First-principles data

* PbLa2TiO6 [R-3], at 1.5 GPa: PBE volume 15.1 Å³ per atom